DFT results

[r2SCAN+rVV10] Si(100)-(2×1):H,NH2 with one of each on every dimer and all NH2 along the same edge of the row, surface N atom (bonded to H and Si, and to Si of the adsorbate; donating an H bond to N; level with the adsorbate-free surface's top heavy atom) beside the adsorbed product of the step N-H* + SiMe3(NMe2) → N-SiMe3* + HNMe2, coverage 0.85 per nm² (remark: the product may have lower forms): nitrogen–hydrogen bond length = 1.02 Å, nitrogen–silicon bond length = 1.73 Å, surface–adsorbate N–Si bond length = 1.73 Å, r(H···N) as hydrogen-bond donor = 2.26 Å